1. Mo3ReS8 (Imm2), neutral Mo vacancy (site 1 of 2), 24-atom cell, from the pure elements: MACE-MPA-0 (machine-learned potential) (remark: doubtful: it includes the strain energy of another functional's geometry) formation enthalpy 5.5 eV
2. delafossite AgInO2, neutral Ag on the In site, 28-atom cell, from the pure elements: PBE+D4 (remark: doubtful: it includes the strain energy of another functional's geometry) formation enthalpy 4.5 eV
3. ScBiAl2O6 (R3), neutral Sc vacancy, 40-atom cell, from the pure elements: r²SCAN formation enthalpy 11.4 eV
4. CaPd2As2 (I4/mmm), neutral Pd vacancy, 25-atom cell, from the pure elements: PET-MAD-S 1.6 (machine-learned potential) formation enthalpy 0.4 eV